Simulation summary

Task: estimate the DFT-PBEsol result for rhombohedral Bi in R-3m (-0.75% uniaxial strain along [11-20]) (remark: doubtful: the k-mesh, or the interpolation on it, may be too coarse).
Answer: density of states N(E) averaged over approximately E$_{F}$ ± 0.2 eV 0.112 states/eV per atom

Q: What does BEEF-vdW give for Pt$_{5}$CuP in P4/mmm?
A: The density of states N(E) averaged over approximately E$_{F}$ ± 0.2 eV is 0.810 states/eV per atom.

Task: estimate the vdW-DF-cx result for MnZn$_{3}$Te$_{2}$Se$_{2}$ in Cmm2 (with the lattice vectors of MnNi$_{3}$Te$_{2}$Se$_{2}$).
Answer: largest local spin magnetic moment μ$_{spin}$ 3.793 Bohr magnetons

Q: What does DFT-r2SCAN give for TaNb$_{2}$VO$_{10}$ in Cm (8 GPa)?
A: The distance from niobium to the furthest atom in its first coordination sphere is 2.108 Å and the ΔV/V is -9.592 %.

Task: estimate the rVV10 result for C$_{16}$H$_{11}$ClO in P1 ([010] axis strained uniaxially by +2.25%) (remark: doubtful).
Answer: electron effective mass m* 6.77 m₀

Q: What does HSE06+D3(BJ) give for C$_{28}$H$_{24}$N$_{2}$O$_{4}$S$_{4}$ in P$\bar{1}$ (0.5 GPa)?
A: The theoretical energy band gap is 1.8 eV.

Q: What does DFT-r2SCAN give for Ir$_{3}$Ag$_{4}$Cu in P2/m (with the lattice vectors of Co$_{3}$Ag$_{4}$Cu)?
A: The mean distance to the closest neighbouring atom is 2.621 Å and the average distance from the Ir site to its 12 nearest neighbors is 2.751 Å.

Task: estimate the DFT-HSE06 result for SrTaNO$_{2}$ in Pmc2$_{1}$ ([010] axis strained uniaxially by +1%).
Answer: unit cell dimension a 3.958 Å, b lattice parameter 5.825 Å, lattice parameter c 5.760 Å, density 7.867 g/cm³, mean distance to the closest neighbouring atom 2.087 Å and shortest bond length from Ta to its first coordination sphere 1.887 Å

Task: estimate the MEAM (force field) result for Cr$_{2}$Fe in Cmcm.
Answer: θ$_{D}$ from elastic constants 520.3 K

Task: estimate the DFT-r2SCAN result for Sc$_{6}$InBAl$_{4}$N$_{12}$ in Cm.
Answer: theoretical energy band gap 2.4 eV

Q: What does DFT-PBEsol give for RuZrWN$_{2}$ in R3m?
A: The average volume per atom is 12 Å³ per atom.

Q: What does DFT-HSE06 give for Mn$_{3}$AlTe$_{6}$ in Pm (3 GPa) (remark: doubtful: the run may have ended in a false, metastable or unconverged electronic or spin state)?
A: The magnetic moment per atom is 1.0 μ_B/atom.

Task: estimate the DFT-PBEsol result for MgHg$_{2}$STe$_{2}$ in Cm (1 GPa).
Answer: average volume per atom 30 Å³ per atom

Task: estimate the SCAN result for CsAlAsH in P3m1 ((0001) biaxial strain, ε = +1.6%).
Answer: average volume per atom 25 Å³ per atom

Task: estimate the DFT-HSE06 result for LiLuPtGe in F$\bar{4}$3m.
Answer: electron effective mass m* 0.85 m₀

Task: estimate the B1WC result for SnAs$_{4}$Se$_{7}$ in P$\bar{3}$m1.
Answer: theoretical energy band gap 0.7 eV

Task: estimate the DFT-PBEsol result for Cu$_{2}$Au$_{3}$Sn in Cmmm.
Answer: lowest optical phonon frequency at Γ (imaginary shown as negative) 46.38 cm⁻¹

Q: What does r²SCAN+rVV10 give for Ir3SiO8 in Immm?
A: The average volume per atom is 10 Å³ per atom.

Task: estimate the DFT-r2SCAN result for KIrAu$_{3}$C$_{6}$N$_{6}$ in P312.
Answer: density 5.253 g/cm³, mean distance to the closest neighbouring atom 1.466 Å, unit cell dimension a 6.938 Å, lattice parameter c 7.418 Å and average distance from the Ir site to its 6 nearest neighbors 1.997 Å

Task: estimate the DFT-r2SCAN result for PbRuO$_{3}$ in Pnma (2 GPa).
Answer: density of states N(E) averaged over approximately E$_{F}$ ± 0.4 eV 0.351 states/eV per atom, DOS spin polarization near E$_{F}$ -64.20 % and largest local spin magnetic moment μ$_{spin}$ 1.205 Bohr magnetons

Q: What does DFT-r2SCAN give for Sr$_{8}$RuPtO$_{12}$ in R$\bar{3}$?
A: The magnetic moment per atom is 0.1 μ_B/atom.

Q: What does DFT-PBEsol give for Ag$_{6}$InSb in I4/mmm?
A: The density is 9.902 g/cm³, the mean distance to the closest neighbouring atom is 2.856 Å, the unit cell dimension a is 5.002 Å, the lattice parameter c is 11.85 Å and the average distance from the Ag site to its 10 nearest neighbors is 2.908 Å.

Q: What does r²SCAN+D3(BJ) give for Na2Y2SbCl5 in I4/mmm (at 1 GPa)?
A: The theoretical direct band gap is 0.401 eV.

Q: What does DFT-r2SCAN give for Fe$_{2}$CoPt$_{3}$ in Cmmm?
A: The formation energy from the elements is -0.3 eV/atom.

Task: estimate the DFT-HSE06 result for Ca$_{3}$Ga$_{3}$Sn$_{2}$VO$_{14}$ in P321.
Answer: theoretical direct band gap 3.210 eV and median optical transition energy 8.944 eV

Q: What does PET-OMat-S (machine-learned potential) give for Ca2Ni4AgSb3 in P-4m2?
A: The average volume per atom is 19 Å³ per atom.

Task: estimate the DFT-HSE06 result for VPd$_{3}$ in P6$_{3}$/mmc ((0001) biaxial strain, ε = -0.75%).
Answer: theoretical energy band gap 0.0 eV

Task: estimate the DFT-r2SCAN result for AgCu$_{8}$ in C2/m.
Answer: energy per atom referenced to the P$\bar{3}$1m structure -6.13 meV per atom

Q: What does MACE-MPA-0 (machine-learned potential) give for Cr$_{3}$NbHf$_{2}$N$_{6}$ in P3m1?
A: The formation energy from the elements is -1.0 eV/atom.

Task: estimate the DFT-r2SCAN result for La2YIn3Te6 in C2/m.
Answer: bulk modulus B 29 GPa

Q: What does r²SCAN+D3(BJ) give for CuOI in Pna21 (remark: doubtful)?
A: The lattice parameter c is 16.23 Å.

Task: estimate the DFT-r2SCAN result for LuGeNO$_{2}$ in Imma.
Answer: electron effective mass m* 0.75 m₀